When the second intermediate in the aqueous cleavage of the Si-N bond of Si(NH2)2(OH)-NHSiH3 (a cluster model of silicon nitride) by water (1 further explicit water, in pure water, associative path; at this point: adduct) is calculated with ωB97M-V/SMD//B3LYP-D4, the Si-N Wiberg bond order (bond to the leaving group) is 0.45, the intrinsic atomic orbital charge on the central Si is 1.77 e and the intrinsic atomic orbital charge on the leaving N is -0.97 e.